DFT results

- aqueous-phase reaction between H<sub>2</sub>O<sub>2</sub> and Ge(OH)<sub>3</sub>(SnH<sub>3</sub>) forming H<sub>2</sub>O and Ge(OH)<sub>3</sub>(OSnH<sub>3</sub>), un-ionized molecules at 1 M in pure water, without explicit solvation: ωB97M-V/SMD//B3LYP-D4 (remark: checked against only a few measurements) G(products) − G(reactants) at 25 °C -353.6 kJ/mol, electronic energy change of the reaction -367.5 kJ/mol
- HF + SiF<sub>3</sub>(OP(O)(OH)<sub>2</sub>) → SiF<sub>4</sub> + H<sub>3</sub>PO<sub>4</sub> (in water), un-ionized molecules at 1 M in pure water, without explicit solvation: PBE0-D3(BJ)/SMD//B3LYP-D4 (remark: checked against only a few measurements; the continuum hydrates HF too weakly) G(products) − G(reactants) at 25 °C -34.7 kJ/mol
- aqueous-phase reaction between HBr and Ga(OH)<sub>2</sub>(NH<sub>2</sub>)(H<sub>2</sub>O) forming NH<sub>3</sub> and GaBr(OH)<sub>2</sub>(H<sub>2</sub>O), un-ionized molecules at 1 M in pure water, without explicit solvation: PBE0-D3(BJ)/SMD//B3LYP-D4 (remark: checked against only a few measurements) G(products) − G(reactants) at 25 °C -34.4 kJ/mol
- aqueous-phase reaction between H<sub>2</sub>O and SiH<sub>2</sub>(OH)(PH<sub>2</sub>) forming SiH<sub>2</sub>(OH)<sub>2</sub> and PH<sub>3</sub>, un-ionized molecules at 1 M in pure water, without explicit solvation: ωB97M-V/SMD//B3LYP-D4 (remark: checked against only a few measurements) G(products) − G(reactants) at 25 °C -88.4 kJ/mol, electronic energy change of the reaction -73.3 kJ/mol
- H<sub>2</sub>O<sub>2</sub> + Zr(OH)<sub>3</sub>(NHZr(OH)<sub>3</sub>) → Zr(OH)<sub>3</sub>(OOH) + Zr(OH)<sub>3</sub>(NH<sub>2</sub>) (in water), un-ionized molecules at 1 M in pure water, without explicit solvation: PBE0-D3(BJ)/SMD//B3LYP-D4 (remark: checked against only a few measurements) G(products) − G(reactants) at 25 °C -71.0 kJ/mol
- the aqueous reaction H2SO4 + Sn(OH)3(OSn(OH)3) → Sn(OH)3(OS(O)2(OH)) + Sn(OH)4, undissociated molecules at 1 mol/L in pure water, no explicit solvent: LC-ωPBE-D3(BJ)/SMD//B3LYP-D4 (remark: checked against only a few measurements) G(products) − G(reactants) at 25 °C -23.5 kJ/mol
- the aqueous reaction HF + P(O)(OH)2(OP(O)(OH)2) → P(O)F(OH)2 + H3PO4, undissociated molecules at 1 mol/L in pure water, no explicit solvent: ωB97M-V/SMD//B3LYP-D4 (remark: checked against only a few measurements; the continuum hydrates HF too weakly) G(products) − G(reactants) at 25 °C -36.3 kJ/mol, electronic energy change of the reaction -26.4 kJ/mol
- the aqueous reaction HF + H14OSi9 (SMILES O[Si]12[SiH2][SiH]3[SiH2][SiH]([SiH2][SiH]1[SiH2]3)[SiH2]2) → H15FOSi9 (SMILES O[Si]1(F)[SiH2][SiH]2[SiH2][SiH2][SiH2][SiH]([SiH2]2)[SiH2]1), undissociated molecules at 1 mol/L in pure water, no explicit solvent: ωB97M-V/SMD//B3LYP-D4 (remark: checked against only a few measurements; the continuum hydrates HF too weakly) G(products) − G(reactants) at 25 °C -107.1 kJ/mol, electronic energy change of the reaction -138.5 kJ/mol
- aqueous-phase reaction between H<sub>2</sub>O<sub>2</sub> and Ga(OH)<sub>2</sub>(SbH<sub>2</sub>)(H<sub>2</sub>O) forming H<sub>2</sub>O and Ga(OH)<sub>2</sub>(OSbH<sub>2</sub>)(H<sub>2</sub>O), un-ionized molecules at 1 M in pure water, without explicit solvation: ωB97M-V/SMD//B3LYP-D4 (remark: checked against only a few measurements) G(products) − G(reactants) at 25 °C -344.0 kJ/mol, electronic energy change of the reaction -354.5 kJ/mol
- aqueous-phase reaction between CH<sub>3</sub>C(O)OOH and GeHF<sub>2</sub>(SiH<sub>3</sub>) forming CH<sub>3</sub>COOH and GeF<sub>2</sub>(OH)(SiH<sub>3</sub>), un-ionized molecules at 1 M in pure water, without explicit solvation: ωB97M-V/SMD//B3LYP-D4 (remark: checked against only a few measurements) G(products) − G(reactants) at 25 °C -385.2 kJ/mol, electronic energy change of the reaction -392.2 kJ/mol
- HF + B(NH<sub>2</sub>)<sub>2</sub>(NHB(OH)(NH<sub>2</sub>)) → B(NH<sub>2</sub>)<sub>3</sub> + BF(OH)(NH<sub>2</sub>) (in water), un-ionized molecules at 1 M in pure water, without explicit solvation: ωB97M-V/C-PCM//B3LYP-D4 (remark: ωB97M-V favors borates' fluorination far too much, to judge by measurements) G(products) − G(reactants) at 25 °C -60.5 kJ/mol
- formation of Si(OH)<sub>3</sub>(OP(O)(OH)<sub>2</sub>) and BH<sub>2</sub>(NH<sub>2</sub>) from Si(OH)<sub>3</sub>(NHBH<sub>2</sub>) and H<sub>3</sub>PO<sub>4</sub> in water, un-ionized molecules at 1 M in pure water, without explicit solvation: LC-ωPBE-D3(BJ)/SMD//B3LYP-D4 (remark: checked against only a few measurements) G(products) − G(reactants) at 25 °C -50.1 kJ/mol
- aqueous-phase reaction between H<sub>2</sub>O<sub>2</sub> and GeH(GeH<sub>3</sub>)<sub>3</sub> forming H<sub>2</sub>O and GeH(GeH<sub>3</sub>)<sub>2</sub>(OGeH<sub>3</sub>), un-ionized molecules at 1 M in pure water, without explicit solvation: ωB97M-V/SMD//B3LYP-D4 (remark: checked against only a few measurements) G(products) − G(reactants) at 25 °C -335.4 kJ/mol, electronic energy change of the reaction -348.7 kJ/mol
- the aqueous reaction H3PO4 + Si(OH)2(OSiH3)2 → Si(OH)2(OSiH3)(OP(O)(OH)2) + SiH3(OH), undissociated molecules at 1 mol/L in pure water, no explicit solvent: ωB97M-V/SMD//B3LYP-D4 (remark: checked against only a few measurements) G(products) − G(reactants) at 25 °C 14.0 kJ/mol, electronic energy change of the reaction 4.5 kJ/mol
- aqueous reaction H2O + Ga(OH)2(OGa(OH)2(H2O))(H2O) → Ga(OH)3(H2O) + Ga(OH)3(H2O), un-ionized molecules at 1 M in pure water, without explicit solvation: LC-ωPBE-D3(BJ)/SMD//B3LYP-D4 (remark: checked against only a few measurements) G(products) − G(reactants) at 25 °C 40.7 kJ/mol
- the aqueous reaction HBr + InCl2(PH2)(H2O) → PH3 + InBrCl2(H2O), undissociated molecules at 1 mol/L in pure water, no explicit solvent: ωB97M-V/C-PCM//B3LYP-D4 (remark: checked against only a few measurements) G(products) − G(reactants) at 25 °C -60.0 kJ/mol
- aqueous reaction CH3COOH + In(OH)2(AsH2)(H2O) → In(OH)2(OC(O)(CH3))(H2O) + AsH3, un-ionized molecules at 1 M in pure water, without explicit solvation: DLPNO-CCSD(T)/CBS//B3LYP-D4 plus ωB97M-V/SMD solvation (remark: checked against only a few measurements) G(products) − G(reactants) at 25 °C 19.3 kJ/mol
- aqueous-phase reaction between SiF(OSiH<sub>3</sub>)<sub>3</sub> and H<sub>2</sub>O<sub>2</sub> forming HF and Si(OOH)(OSiH<sub>3</sub>)<sub>3</sub>, un-ionized molecules at 1 M in pure water, without explicit solvation: r2SCAN-D4/SMD//B3LYP-D4 (remark: checked against only a few measurements; the continuum hydrates HF too weakly) G(products) − G(reactants) at 25 °C 57.7 kJ/mol
- the aqueous reaction H2O + GeH(OH)3 → H2 + Ge(OH)4, undissociated molecules at 1 mol/L in pure water, no explicit solvent: r2SCAN-D4/SMD//B3LYP-D4 (remark: checked against only a few measurements) G(products) − G(reactants) at 25 °C -22.5 kJ/mol
- SiF<sub>2</sub>(SiH<sub>3</sub>)<sub>2</sub>(aq) + H<sub>3</sub>PO<sub>4</sub>(aq) → SiF<sub>2</sub>(SiH<sub>3</sub>)(OP(O)(OH)<sub>2</sub>)(aq) + SiH<sub>4</sub>(aq), un-ionized molecules at 1 M in pure water, without explicit solvation: ωB97M-V/C-PCM//B3LYP-D4 (remark: checked against only a few measurements) G(products) − G(reactants) at 25 °C -120.0 kJ/mol
- HF + Ta(O)(OH)<sub>2</sub>(OTa(O)(OH)<sub>2</sub>) → Ta(O)F(OH)<sub>2</sub> + Ta(O)(OH)<sub>3</sub> (in water), un-ionized molecules at 1 M in pure water, without explicit solvation: r2SCAN-D4/SMD//B3LYP-D4 (remark: checked against only a few measurements; the continuum hydrates HF too weakly) G(products) − G(reactants) at 25 °C -29.8 kJ/mol
- aqueous-phase reaction between H<sub>2</sub>O<sub>2</sub> and SiH<sub>2</sub>(SiH<sub>3</sub>)<sub>2</sub> forming H<sub>2</sub>O and SiH<sub>2</sub>(SiH<sub>3</sub>)(OSiH<sub>3</sub>), un-ionized molecules at 1 M in pure water, without explicit solvation: r2SCAN-D4/SMD//B3LYP-D4 (remark: checked against only a few measurements) G(products) − G(reactants) at 25 °C -476.5 kJ/mol
- HF + P(O)(OH)<sub>2</sub>(OB(OH)<sub>2</sub>) → H<sub>3</sub>PO<sub>4</sub> + BF(OH)<sub>2</sub> (in water), un-ionized molecules at 1 M in pure water, without explicit solvation: ωB97M-V/SMD//B3LYP-D4 (remark: ωB97M-V favors borates' fluorination far too much, to judge by measurements; the continuum hydrates HF too weakly) G(products) − G(reactants) at 25 °C -31.6 kJ/mol, electronic energy change of the reaction -22.6 kJ/mol
- aqueous-phase reaction between Si(OCH<sub>2</sub>CH<sub>3</sub>)<sub>4</sub> and H<sub>2</sub>O forming CH<sub>3</sub>CH<sub>2</sub>OH and Si(OH)(OCH<sub>2</sub>CH<sub>3</sub>)<sub>3</sub>, un-ionized molecules at 1 M in pure water, without explicit solvation: DLPNO-CCSD(T)/CBS//B3LYP-D4 plus ωB97M-V/SMD solvation (remark: checked against only a few measurements) G(products) − G(reactants) at 25 °C -14.7 kJ/mol
- the aqueous reaction SiH2F2 + H2O2 → H2O + SiHF2(OH), undissociated molecules at 1 mol/L in pure water, no explicit solvent: ωB97M-V/SMD//B3LYP-D4 (remark: checked against only a few measurements) G(products) − G(reactants) at 25 °C -453.9 kJ/mol, electronic energy change of the reaction -470.4 kJ/mol
- aqueous-phase reaction between Si(CH<sub>3</sub>)(OSiH<sub>3</sub>)<sub>3</sub> and S(O)<sub>2</sub>(OH)(OOH) forming Si(OCH<sub>3</sub>)(OSiH<sub>3</sub>)<sub>3</sub> and H<sub>2</sub>SO<sub>4</sub>, un-ionized molecules at 1 M in pure water, without explicit solvation: PBE0-D3(BJ)/SMD//B3LYP-D4 (remark: checked against only a few measurements) G(products) − G(reactants) at 25 °C -337.8 kJ/mol
- the aqueous reaction HF + Sn(OH)3(OSi(OH)3) → Si(OH)4 + SnF(OH)3, undissociated molecules at 1 mol/L in pure water, no explicit solvent: PBE0-D3(BJ)/SMD//B3LYP-D4 (remark: checked against only a few measurements; the continuum hydrates HF too weakly) G(products) − G(reactants) at 25 °C -28.9 kJ/mol
- aqueous-phase reaction between H<sub>2</sub>O and SiF<sub>2</sub>(OH)(CH<sub>2</sub>SiH<sub>3</sub>) forming SiH<sub>3</sub>(CH<sub>3</sub>) and SiF<sub>2</sub>(OH)<sub>2</sub>, un-ionized molecules at 1 M in pure water, without explicit solvation: ωB97M-V/C-PCM//B3LYP-D4 (remark: checked against only a few measurements) G(products) − G(reactants) at 25 °C -95.6 kJ/mol
- aqueous-phase reaction between HF and SiF<sub>3</sub>(SiH<sub>2</sub>OH) forming SiHF<sub>3</sub> and SiH<sub>2</sub>F(OH), un-ionized molecules at 1 M in pure water, without explicit solvation: DLPNO-CCSD(T)/CBS//B3LYP-D4 plus ωB97M-V/SMD solvation (remark: checked against only a few measurements; the continuum hydrates HF too weakly) G(products) − G(reactants) at 25 °C -162.2 kJ/mol
- CH<sub>3</sub>COOH(aq) + Si(OH)<sub>4</sub>(aq) → Si(OH)<sub>3</sub>(OC(O)(CH<sub>3</sub>))(aq) + H<sub>2</sub>O(aq), un-ionized molecules at 1 M in pure water, without explicit solvation: PBE0-D3(BJ)/SMD//B3LYP-D4 (remark: checked against only a few measurements) G(products) − G(reactants) at 25 °C 24.9 kJ/mol
- reaction H<sub>3</sub>PO<sub>4</sub> + Si(OH)<sub>3</sub>(OSi(OH)<sub>3</sub>) → Si(OH)<sub>3</sub>(OP(O)(OH)<sub>2</sub>) + Si(OH)<sub>4</sub> in aqueous solution, un-ionized molecules at 1 M in pure water, without explicit solvation: ωB97M-V/SMD//B3LYP-D4 (remark: checked against only a few measurements) G(products) − G(reactants) at 25 °C 7.5 kJ/mol, electronic energy change of the reaction 7.2 kJ/mol
- aqueous-phase reaction between Cl<sub>2</sub> and GeH<sub>2</sub>(GeH<sub>3</sub>)<sub>2</sub> forming HCl and GeHCl(GeH<sub>3</sub>)<sub>2</sub>, un-ionized molecules at 1 M in pure water, without explicit solvation: PBE0-D3(BJ)/SMD//B3LYP-D4 (remark: checked against only a few measurements) G(products) − G(reactants) at 25 °C -260.4 kJ/mol